When a CoRu7(11-20) slab [P-6m2] (6.7 Å film) is calculated with HSE06, the computed band gap is 0.00 eV.

We ran PBEsol on a Pt2ScY(110) slab [Fm-3m] (4.8 Å film) (remark: doubtful) and found that its density of states within about 0.2 eV of the Fermi level is 0.773 states/eV per atom.

We ran r²SCAN+rVV10 on a substitutional P impurity at the O site (P_O) (site 2 of 2) in ScY3O6 [R-3] (1 in 24) and found that its computed widest gap near the Fermi level is 2.465 eV and its computed gap between filled and empty levels is 0.910 eV.

We ran PBEsol on a substitutional Ag impurity at the Pd site (Ag_Pd) in PdK2F3Cl [Amm2] (1 in 4) and found that its computed gap between filled and empty levels is 0.389 eV.